DFT results

At the transition-state theory on HSE06-D3(BJ)//r2SCAN+rVV10 with a ωB97M-V cluster correction level, the etch step (*O)3SiF + ClF3(g) → (*O)2SiF2 + *OClF2 (ClF3 breaking the Si-O back bond) on F/α-cristobalite SiO$_{2}$(101) at a coverage of 4.9 nm⁻² (in-plane cell area of 1.63 nm²) (remark: r2SCAN+rVV10 missed its lab check on barriers; a lower path may exist) shows a log10 of the rate of passage through the TS in s⁻¹ per free site from the gas-phase reactant at 1 Torr and 25 °C of -13.7, a log10 of the rate of passage through the TS in s⁻¹ per free site from the gas-phase reactant at 1 Torr and 250 °C of -7.6, a log10 of the rate of passage through the TS in s⁻¹ per free site from the gas-phase reactant at 1 Torr and 600 °C of -4.1, a base-10 logarithm of the first-order rate constant in s⁻¹ for reaction of the adsorbed reactant at 25 °C of -5.9 and a base-10 logarithm of the first-order rate constant in s⁻¹ for reaction of the adsorbed reactant at 250 °C of 1.4.
At the transition-state theory on r2SCAN+rVV10 level, the etch step (*Si)2(*SiH)SiF + HF(g) → (*Si)2SiF2 + *SiH2 (HF breaking the Si-Si dimer bond; doped with As; As in place of a subsurface Si, two bonds from the site) on H-terminated Si(100)-(2×1) (one H per dimer atom) (in-plane cell area of 1.18 nm²) (remark: this method missed its lab check on barriers; a state is metallic, and so sensitive to the k-mesh; for very heavy doping, and the dopant's effect is uncertain by about 0.1 eV) shows a log10 of the rate of passage through the TS in s⁻¹ per free site from the gas-phase reactant at 1 Torr and 25 °C of -14.7, a log10 of the rate of passage through the TS in s⁻¹ per free site from the gas-phase reactant at 1 Torr and 250 °C of -7.0, a log10 of the rate of passage through the TS in s⁻¹ per free site from the gas-phase reactant at 1 Torr and 600 °C of -2.8, a base-10 logarithm of the first-order rate constant in s⁻¹ for reaction of the adsorbed reactant at 25 °C of -11.3, a base-10 logarithm of the first-order rate constant in s⁻¹ for reaction of the adsorbed reactant at 250 °C of -1.2 and a base-10 logarithm of the first-order rate constant in s⁻¹ for reaction of the adsorbed reactant at 600 °C of 4.2.
According to transition-state theory on rev-vdW-DF2//r2SCAN+rVV10, the reaction Ge2H6(g) → GeH3* + GeH3* (dissociative adsorption; GeH3 goes to the Si atom and GeH3 to the Ge atom) at the two atoms of one dimer (bare Si and bare Ge) on strained Si$_{0.5}$Ge$_{0.5}$(001)-(2×1):H, lattice-matched in plane to Si (−2.0%), with the reaction site excluded from the H coverage (surface supercell of 2.36 nm²) (remark: r2SCAN+rVV10 missed its lab check on barriers; a lower path may exist; one random arrangement of the alloy) has a log rate (base 10, s⁻¹ per free site) with the gas at 1 Torr as the initial state, at 400 °C of -0.4, a log rate (base 10, s⁻¹ per free site) with the gas at 1 Torr as the initial state, at 600 °C of 0.1, a log rate (base 10, s⁻¹ per free site) with the gas at 1 Torr as the initial state, at 800 °C of 0.5, a log rate (base 10, s⁻¹ per free site) with the gas at 1 Torr as the initial state, at 1000 °C of 0.8, a log₁₀ of the first-order rate constant for reaction from the adsorbed state, in s⁻¹, at 400 °C of 6.8 and a log₁₀ of the first-order rate constant for reaction from the adsorbed state, in s⁻¹, at 600 °C of 8.1.
At the transition-state theory on r2SCAN+rVV10 level, the reaction SiH2Cl2(g) → SiH2Cl* + Cl* (dissociative adsorption; the two halves go to facing atoms of two dimer rows) at whichever two nearby dimer atoms give the lowest path (bare Ge and bare Ge) on adsorbate-free Ge(001)-(2×1) strained biaxially by +1.5% in the surface plane (surface supercell of 2.64 nm²) (remark: this method missed its lab check on barriers) shows a log rate (base 10, s⁻¹ per free site) with the gas at 1 Torr as the initial state, at 400 °C of 4.4 and a log rate (base 10, s⁻¹ per free site) with the gas at 1 Torr as the initial state, at 500 °C of 4.0.